Simulation summary

At the HSEsol level, monoclinic LiSeAsS (Cm, monoclinic) shows a calculated direct gap Eg,dir of 0.770 eV.